{"compound": "4H-SiC", "system": "defect pair of a N-on-C substitution and an O-on-C substitution, hh configuration (hexagonal C site + hexagonal C site), total magnetic moment 1 μB for q = +2 and 0 μB for q = +1, metastable configuration for q = +1", "method": "HISS", "remark": "the pair isn't bound at some charges; other motions may carry the capture; such barriers missed their lab check, and real ones can be far lower", "non-radiative electron-capture barrier by Marcus theory, starting from charge state +2 [eV]": 0.07}